Simulation summary

formula, symmetry, theory, result, experimental value
Al2BiLaO6, P4/mmm, MACE-MPA-0 (machine-learned potential), Voigt–Reuss–Hill shear modulus 113.7 GPa; Young's modulus (Voigt–Reuss–Hill average) 286.1 GPa; elastic tensor component C11 316.0 GPa; elastic tensor component C12 137.1 GPa; elastic tensor component C13 137.7 GPa; elastic tensor component C33 316.4 GPa, -
Al4SnMgO8, C2/m, SevenNet-l3i5 (machine-learned potential), "Voigt–Reuss–Hill shear modulus 71.78 GPa; Young's modulus (Voigt–Reuss–Hill average) 187.8 GPa; Poisson's ratio from the Hill-averaged bulk and shear moduli 0.308; longitudinal acoustic velocity (polycrystalline average) 7.881 km/s; speed of sound (shear waves, polycrystal) 4.152 km/s; θ_D from elastic constants 625.4 K", -
Al5BSb6, P3m1, PBEsol, Voigt–Reuss–Hill shear modulus 29.44 GPa; Young's modulus (Voigt–Reuss–Hill average) 75.37 GPa; elastic tensor component C11 96.28 GPa; elastic tensor component C12 38.10 GPa; elastic tensor component C13 29.66 GPa; elastic tensor component C33 128.3 GPa, -
NbTiNO3, P2_1, MACE-MPA-0 (machine-learned potential), "Voigt–Reuss–Hill shear modulus 72.74 GPa; Young's modulus (Voigt–Reuss–Hill average) 190.5 GPa; Poisson's ratio from the Hill-averaged bulk and shear moduli 0.309; longitudinal acoustic velocity (polycrystalline average) 7.075 km/s; speed of sound (shear waves, polycrystal) 3.718 km/s; θ_D from elastic constants 562.4 K", -
NiPd2Co, P3m1, PET-OMat-S (machine-learned potential), Voigt–Reuss–Hill shear modulus 60.08 GPa; Young's modulus (Voigt–Reuss–Hill average) 161.6 GPa; elastic tensor component C11 268.2 GPa; elastic tensor component C12 139.6 GPa; elastic tensor component C13 113.9 GPa; elastic tensor component C33 291.0 GPa, -
TiVSi4, Amm2, SevenNet-0 (machine-learned potential), Voigt–Reuss–Hill shear modulus 39.51 GPa; Young's modulus (Voigt–Reuss–Hill average) 108.6 GPa, -
Fe3MnPt3Ni5, Pmmm, MACE-MPA-0 (machine-learned potential), "Voigt–Reuss–Hill shear modulus 92.20 GPa; Young's modulus (Voigt–Reuss–Hill average) 240.5 GPa; Poisson's ratio from the Hill-averaged bulk and shear moduli 0.304; longitudinal acoustic velocity (polycrystalline average) 5.239 km/s; speed of sound (shear waves, polycrystal) 2.780 km/s; θ_D from elastic constants 395.7 K", -
ordered YSc0.5Al0.5N2, R-3m, PET-OMat-S (machine-learned potential), Voigt–Reuss–Hill shear modulus 97.60 GPa; Young's modulus (Voigt–Reuss–Hill average) 246.3 GPa; elastic tensor component C11 309.5 GPa; elastic tensor component C12 121.3 GPa; elastic tensor component C13 80.92 GPa; elastic tensor component C33 366.4 GPa, -
4H-Ge, P63/mmc, Tersoff (force field), Voigt–Reuss–Hill shear modulus 58.07 GPa; Young's modulus (Voigt–Reuss–Hill average) 138.8 GPa; elastic tensor component C11 156.7 GPa; elastic tensor component C12 39.45 GPa; elastic tensor component C13 31.26 GPa; elastic tensor component C33 164.9 GPa, "Ge (Fd-3m): shear modulus 55 GPa (polycrystal, 298 K), Young's modulus 131.6 GPa (isotropic aggregate from single-crystal elastic constants)"
YBiO2Te, I4mm, SevenNet-l3i5 (machine-learned potential), Voigt–Reuss–Hill shear modulus 26.31 GPa; Young's modulus (Voigt–Reuss–Hill average) 69.39 GPa; elastic tensor component C11 138.8 GPa; elastic tensor component C12 57.72 GPa; elastic tensor component C13 33.28 GPa; elastic tensor component C33 79.28 GPa, -
Ti4Hf2C5, R-3m, PET-OMat-S (machine-learned potential), Voigt–Reuss–Hill shear modulus 92.51 GPa; Young's modulus (Voigt–Reuss–Hill average) 239.8 GPa; elastic tensor component C11 316.6 GPa; elastic tensor component C12 164.7 GPa; elastic tensor component C13 132.1 GPa; elastic tensor component C33 280.4 GPa, -
NiCoRu, I4mm, PET-OMat-S (machine-learned potential), Voigt–Reuss–Hill shear modulus 111.6 GPa; Young's modulus (Voigt–Reuss–Hill average) 279.4 GPa; elastic tensor component C11 355.9 GPa; elastic tensor component C12 75.03 GPa; elastic tensor component C13 145.5 GPa; elastic tensor component C33 248.6 GPa, -